{"compound": "WMoTe4", "space_group": "P21/m", "system": "+4.5% uniaxial strain along [100], other dimensions held", "method": "PBE+D3(BJ)", "mean distance to the nearest neighbour [Å]": 2.744, "shortest distance from Mo to its first shell of neighbours [Å]": 2.705, "longest distance from Mo to its first shell of neighbours [Å]": 2.975}
{"compound": "ZrTiSnSe6", "system": "ultrathin sheet, ε_biax = -1.2% in plane", "method": "GGA-PBE", "ionization potential [eV]": 5.58}
{"compound": "SnBi2Se4", "system": "ultrathin sheet", "method": "r2SCAN+rVV10", "remark": "doubtful", "ionization potential [eV]": 5.07}
{"compound": "barium yttrium niobate (Ba2YNbO6)", "space_group": "P4/mmm", "method": "GGA-PBEsol", "remark": "doubtful", "hole mass (harmonic mean over directions) [m_e]": 0.698}